Calculated properties

alpha-GaN, point defect N_i, charge -1, Cs symmetry, local vibrational mode: the 3rd highest of 5 / HSE06 at r2SCAN's lattice / ω_harm 868 cm^-1
hydrogenated amorphous silicon carbon nitride (SiCN:H) with 39 at.% H (model composition Si36N22C28H54), reaction Si-C + H2S → Si-SH + H-C of one molecule with one Si-C bond, for one representative 1.84 Å Si–C bond, attacked Si coordinated by 2 N and 2 C, leaving C by 2 H and 2 Si, at 106°, 113° and 114° to the breaking bond / r2SCAN on r2SCAN+rVV10 geometries (remark: barely checked against measurements; the glass is a bond-switching model; probably about 0.2 eV too low, to judge by coupled cluster on molecules) / barrier height ΔE‡ relative to the infinitely separated molecule and glass 2.39 eV / activation energy Ea from the lowest-energy pre-reaction state at the bond 1.34 eV
rutile TiO2, (110) film clamped to the lattice of SnO2, space group Ima2, the ideal rutile cell's axes a ≤ b / r2SCAN+rVV10 (remark: this method missed its lab check; the cell is polar, so this may be a frozen ferroelectric's response; r2SCAN+rVV10 missed a lab check of how strain shifts anatase's soft mode; undoped rutile TiO2 comes out much too soft) / a-axis soft-mode frequency 140 cm^-1 / frequency of the soft mode polarized along b 140 cm^-1 / soft phonon frequency for polarization along c 68 cm^-1 / fraction of the a-axis ionic permittivity due to the soft mode 0.69 / relative weight of the soft mode in the phonon part of the permittivity (E ∥ b) 0.69 / fraction of the c-axis ionic permittivity due to the soft mode 0.49
silicon (111) surface with one CH3 bonded to every outermost atom, C atom (in CO2; bonded to 2 O, and to C of the surface) of reacted CO2 (turned into C2H3O2 (with CH3 from the slab, on Si)), 0.87 nm⁻² coverage / r2SCAN on r2SCAN+rVV10 geometries (remark: other products may be lower; less sure, as electrons probably drifted into a level that the hole pulls down) / C Bader charge (core-hole state, incl. hole charge) 0.41 e / extra electrons in the adsorbate's Bader volumes with the core hole relative to the ground state (overestimate of charge transfer) 1.05
Cl-doped (11-22)[1-100] symmetric tilt grain boundary in hcp Ru, substitutional solute on the Ru site, 1.06 atoms nm⁻² / DFT-r2SCAN / smallest distance between an chlorine atom and any ruthenium atom 2.29 angstrom / Q_Bader of solute Cl -0.50 e / solute-induced expansion normal to the boundary (relative to the clean boundary) 0.02 angstrom
hexagonal Pd2Si (space group P-62m), Pd randomly substituted for Si, c = 12.2/100 per lattice site, or 37% relative to Si sites only / DFT-PBEsol (remark: part may come from the host's own distortion; the lattice partly rebuilt itself on relaxing; a cell changed shape, which a film might not allow) / root-mean-square displacement of atoms from their ideal lattice positions 0.56 angstrom / largest principal strain against the perfect crystal at equal volume (in any cell, uncertain by up to 2 points) 16.3 %
Ga2O3 in the amorphous phase, O atom (neighbours Ga at 1.84 Å (which has 4 O), Ga at 1.90 Å (5 O), Ga at 1.91 Å (5 O)), pristine, quenched model 1 / LAK ΔSCF on r2SCAN geometries (remark: not checked against measurements; a learned potential made the glass) / ΔEB(O 1s) with respect to the pristine-film O average 0.22 eV
gas-phase dissociative ionization e⁻ + SiPhCl3 → SiCl3 + Ph⁺ + 2 e⁻ / PBE0-D3(BJ)//ωB97X-D3(BJ) (remark: not checked against measurements) / 0 K thermochemical threshold energy 12.46 eV
Co(MeCp)2 adsorbed on hydroxylated α-Al2O3(0001), with 15.3 bridging OH per nm², coverage 0.73 per nm², intact / r2SCAN+rVV10 (remark: not checked against measurements) / Ead (negative values indicate attraction to the surface) -0.81 eV
InGaZnO4 in the amorphous phase, O atom (bonded to 1 In, 1 Ga and 2 Zn; 2.39 Å from the defect) at an O vacancy holding one H (charge +1; as H on metal; the missing O was bonded to 1 In, 2 Ga and 1 Zn; nearest metals Zn at 2.0 Å, Ga at 2.2 Å, In at 2.3 Å, Zn at 3.3 Å and Ga at 3.4 Å) / DFT-r2SCAN (remark: such values missed their lab check; a learned potential made the glass; includes a lasting rearrangement of the glass) / ¹⁷O QCC (C_Q) 3.65 MHz / ηQ 0.45
the reaction AlH(CH3)2* → Al(CH3)2* + H* on Al-terminated θ-CuAl2(001) precovered with 6.8 CH3 per nm², 1.46 nm² cell / harmonic transition-state theory on rev-vdW-DF2 (remark: this method missed its lab check on clean surfaces' barriers; the surface itself rearranges; the layer rearranges into a higher form than its reference, and a lower one may exist; the barrier may be too high, as the path starts above the reactants' lowest state) / base-10 logarithm of the forward reaction rate constant in s⁻¹ at 200 °C 6.7 / base-10 logarithm of the forward reaction rate constant in s⁻¹ at 300 °C 7.8 / base-10 logarithm of the forward reaction rate constant in s⁻¹ at 400 °C 8.5 / log10 of the backward rate constant in site⁻¹ s⁻¹ at 300 °C and unit coverages 9.8
amorphous In-Ga-Zn-O (In:Ga:Zn = 3:1:1), In atom (bonded to 5 O; 3.23 Å from the defect) at interstitial H (charge -1; as H on metal; nearest metals Ga at 1.7 Å, In at 1.8 Å, Zn at 2.7 Å, In at 3.2 Å and In at 3.3 Å) / LAK on r2SCAN geometries (remark: such values missed their lab check, which had only other elements; a learned potential made the glass; usually not the lowest form at this charge) / nuclear quadrupole interaction constant C_Q(¹¹⁵In) -266 MHz